r2SCAN gives NbV3C2P2 [P3m1] a real part of the relative permittivity at 633 nm of 1.4 and an imaginary part of the relative permittivity at 633 nm of 19. r2SCAN+rVV10 gives Sr$_{4}$PSe$_{2}$Cl [I4/mmm] a valence-band separation E$_{v1}$ − E$_{v2}$ of 0.00 eV. r2SCAN+rVV10 predicts that ZnIn$_{3}$AsSe$_{4}$ [P1] has a stiffness matrix element C$_{24}$ of 8.2 GPa, a stiffness matrix element C$_{25}$ of -0.6 GPa, a stiffness matrix element C$_{26}$ of -0.3 GPa, a stiffness matrix element C$_{34}$ of -7.3 GPa, a stiffness matrix element C$_{35}$ of 0.4 GPa and a stiffness matrix element C$_{36}$ of 0.0 GPa. HSE06 gives Sr2HfIrO6 [Fm-3m, #225] a calculated electronic band gap of 0.00 eV. r2SCAN predicts that LaPt2 [P6/mmm] has an EFG V$_{zz}$ (La) of -5.19 ×10²¹ V/m², a La quadrupolar asymmetry parameter η$_{Q}$ of 0.00, a magnitude of the La quadrupole coupling constant of 25.8 MHz and a max. NQR freq. (La) of 5.54 MHz. r2SCAN predicts that Mg$_{2}$Ni$_{2}$Zn [P4/mbm] has an unscreened free-carrier plasma energy ħω_p of 5.17 eV, a lowest principal unscreened plasma frequency of 4.49 eV, a position of the lowest plasmon resonance of 12.99 eV, a negative of the ratio of the real to the imaginary part of the permittivity at 633 nm of 0.03, an α$_{s}$ (opaque sample) of 38 % and a T$_{vis}$ of a 10 nm film of 24 %. r2SCAN gives Na$_{3}$MnRh$_{3}$S$_{8}$ [R-3m] a 3d orbital population per Mn atom (occupied states) of 5.2, an occupied Mn 3d band center relative to the valence band maximum of -3.37 eV, a 4d orbital population per Rh atom (occupied states) of 7.8, an occupied Rh 4d band center relative to the valence band maximum of -2.41 eV, a 3p orbital population per S atom (occupied states) of 4.6 and an occupied S 3p band center relative to the valence band maximum of -3.18 eV. r2SCAN+U gives Mn$_{2}$O(PO$_{4}$) [Pnma] an electron m* (∥ b) of 2.8 m0, an electron effective mass m$_{e}$* along the c direction of 2.9 m0 and an effective electron mass in the a direction of 3.2 m0. r2SCAN+rVV10 gives C$_{14}$H$_{14}$BrN [P-1] a valence-band separation E$_{v1}$ − E$_{v2}$ of 0.24 eV. r2SCAN gives CaCrTeO$_{6}$ [P-31c] a mean Bader basin volume V$_{Bader}$ of Ca of 12.4 Å³, a mean Bader basin volume V$_{Bader}$ of Cr of 6.8 Å³, a mean Bader basin volume V$_{Bader}$ of Te of 8.6 Å³ and a mean Bader basin volume V$_{Bader}$ of O of 14.2 Å³. r2SCAN+U shifted to the HSE06 gap gives Ba$_{3}$Fe$_{10}$SnO$_{20}$ [C2/m] a real part of the refractive index at 589 nm with the electric field 24° off the a axis of 2.06, a refractive index along the b axis at 589 nm of 2.06 and a n at 589 nm along the indicatrix axis 42° from the crystallographic c axis of 2.09. r2SCAN gives Pd$_{4}$Pt$_{3}$P$_{2}$ [P-1] a lightness (L*) of 78, an a* coordinate in CIELAB color space of 1, a CIELAB yellow-blue coordinate b* of 4 and a colour coordinate C* (CIELAB) of 4.